First-principles data

At the optB88-vdW//rev-vdW-DF2 level, the reaction tmm* → CH2C(CH)CH2* + H* on Al/Cu-terminated η2-CuAl(001) (axes b < c < a) (tmm: trimethylenemethane) (remark: the same calculation in rev-vdW-DF2 missed its lab check) shows a forward barrier Ea,fwd, referenced to the adsorbed reactant of 1.94 eV.
At the RPBE//rev-vdW-DF2 level, the reaction HF* → F* + H* on Al-terminated Al3Ta(110) precovered with 17.2 F per nm² (slab cell with a surface area of 1.4 nm²) (remark: the surface itself rearranges; the layer rearranges into a lower form than its reference; the layer has a lower arrangement that the search missed; counts from the reactant's rearranged layer; the top may be too high, as its layer is in a higher form than the reactant's; may include a further rebuilding of the surface; the layer is metastable) shows a forward barrier Ea,fwd, referenced to the adsorbed reactant of 1.72 eV and a transition-state energy relative to the separately adsorbed products of 2.42 eV.
At the RPBE//rev-vdW-DF2 level, the reaction Ru(C2H5)Cp(CO)* → Ru(C2H5)(Cp)* + CO* on Ru(10-15) (remark: an adsorbate's ring lies on the surface, and has nearly left its metal) shows a forward barrier Ea,fwd, referenced to the adsorbed reactant of 0.05 eV.
At the RPBE//rev-vdW-DF2 level, the reaction AlH(CH3)2* → Al(CH3)2* + H* on Al-terminated γ-TiAl(110) precovered with 8.8 Cl per nm² (slab cell with a surface area of 1.37 nm²) (remark: the surface itself rearranges; the layer rearranges into a lower form than its reference; it may split as it lands; the layer has a lower arrangement that the search missed; counts from the reactant's rearranged layer; the top may be too high, as its layer is in a higher form than the reactant's; the search may have missed a lower arrangement of the layer; may include a further rebuilding of the surface; the layer is metastable) shows a forward barrier Ea,fwd, referenced to the adsorbed reactant of 0.57 eV.
According to rev-vdW-DF2, Si3H8(ads) → SiH3SiHSiH3(ads) + H(ads) on tetragonal MoSi2(110) (Mo/Si termination) (remark: this method missed its lab check; an adsorbate has partly split; it probably has a faster way to split) has a forward barrier Ea,fwd, referenced to the adsorbed reactant of 0.26 eV.
At the rev-vdW-DF2 level, the reaction SiCl2* → SiCl* + Cl* on Si-terminated Mo3Si(110) precovered with 14.8 F per nm² (1.35 nm² cell) (remark: this method missed its lab check on clean surfaces' barriers; the surface itself rearranges; the layer rearranges into a lower form than its reference; the layer has a lower arrangement that the search missed; the barrier may be too high, as the path starts above the reactants' lowest state; counts from the reactant's rearranged layer; the top may be too high, as its layer is in a higher form than the reactant's; may include a further rebuilding of the surface; only an estimate, as no saddle converged) shows a forward barrier Ea,fwd, referenced to the adsorbed reactant of 1.22 eV.
According to RPBE//rev-vdW-DF2, the reaction Ni(CH2CHCH2)(Cp)* → Ni(Cp)* + CH2CHCH2* on Ni-terminated δ-Ni2Si(100) (axes b < a < c) precovered with 5.7 CH3 per nm² (slab cell with a surface area of 1.05 nm²) (remark: the layer rearranges into a higher form than its reference, and a lower one may exist; the reactant is unbound in this method, so this means little) has a forward barrier Ea,fwd, referenced to the adsorbed reactant of 2.08 eV.
At the RPBE//rev-vdW-DF2 level, the reaction CH3CH2I* → CH2CH2I* + H* on Ir(111) precovered with 2.9 CH2CHCH2 per nm² (1.03 nm² cell) (remark: the layer rearranges into a higher form than its reference, and a lower one may exist; further bonds break past the saddle; the reactant is unbound in this method, so this means little; the top lies below the separated reactants or products) shows a forward barrier Ea,fwd, referenced to the adsorbed reactant of 0.54 eV.
According to rev-vdW-DF2, the reaction Si(CH3)3(OCH(CH2N(CH3)2)(CH3))* → Si(CH3)2(OCH(CH2N(CH3)2)(CH3))* + CH3* on Cu(111) (remark: this method missed its lab check) has a forward barrier Ea,fwd, referenced to the adsorbed reactant of 1.75 eV and an ETS − E(gas-phase reactant) of 0.81 eV.
According to optB88-vdW//rev-vdW-DF2, the reaction RhF6* → RhF5* + F* on Rh(111) precovered with 9.9 Si per nm² (1.01 nm² cell) (remark: the same calculation in rev-vdW-DF2 missed its lab check on clean surfaces' barriers; an adsorbed state may be short-lived; it may split as it lands; further bonds break past the saddle) has a forward barrier Ea,fwd, referenced to the adsorbed reactant of 0.04 eV.
According to r²SCAN+rVV10//rev-vdW-DF2, SiH(CH3)2* dissociation into SiHCH3* and CH3* on Pt(111) (remark: the same calculation in rev-vdW-DF2 missed its lab check; an earlier saddle may be higher; a reactant or product has no intact minimum; further bonds break past the saddle; the top lies below the separated reactants or products) has a forward barrier Ea,fwd, referenced to the adsorbed reactant of -0.06 eV.
At the RPBE//rev-vdW-DF2 level, the reaction SiCl2OCH(CH3)2* → CH3CH(CH3)O* + SiCl2* on Si/Ti-terminated C54-TiSi2(131) (axes a < b < c) (remark: the saddle has no imaginary mode on a rigid slab; the barrier may be too low, as DFT didn't follow the whole path) shows a forward barrier Ea,fwd, referenced to the adsorbed reactant of 0.48 eV.
According to rev-vdW-DF2, the reaction Co(iPr-dad)2* → Co(iPr-dad)* + iPr-dad* on Si-terminated CoSi2(111) precovered with 2.0 N(CH3)2 per nm² (1.49 nm² cell, iPr-dad: 1,4-diisopropyl-1,4-diazabutadiene) (remark: this method missed its lab check on clean surfaces' barriers; the barrier may be too high, as the path starts above the reactants' lowest state; DFT didn't follow the whole path) has a forward barrier Ea,fwd, referenced to the adsorbed reactant of 1.65 eV and an ETS − E(gas-phase reactant) of 0.53 eV.
At the optB88-vdW//rev-vdW-DF2 level, the reaction CH3CHC* → CH2CHC* + H* on Si-terminated Mo5Si3(110) (remark: the same calculation in rev-vdW-DF2 missed its lab check) shows a forward barrier Ea,fwd, referenced to the adsorbed reactant of 1.14 eV.
According to r²SCAN+rVV10//rev-vdW-DF2, Si2Cl6* → SiCl2SiCl3* + Cl* on Co/Si-terminated CoSi(100) with 3.4 preadsorbed PF3 per nm² (slab cell with a surface area of 1.17 nm²) (remark: the same calculation in rev-vdW-DF2 missed its lab check on clean surfaces' barriers; the slab's lower magnetic state isn't used) has a forward barrier Ea,fwd, referenced to the adsorbed reactant of 0.16 eV, an ETS − E(gas-phase reactant) of -1.06 eV and a change in transition-state energy from the clean surface, with both energies relative to the gas of 0.59 eV.
According to RPBE//rev-vdW-DF2, the reaction AlH(CH3)2* → AlH(CH3)* + CH3* on the Al/Rh termination of RhAl(110) precovered by PF3 at 3.0 per nm² (slab cell with a surface area of 1.01 nm²) (remark: the layer rearranges into a higher form than its reference, and a lower one may exist) has a forward barrier Ea,fwd, referenced to the adsorbed reactant of 0.47 eV and an ETS − E(gas-phase reactant) of -0.61 eV.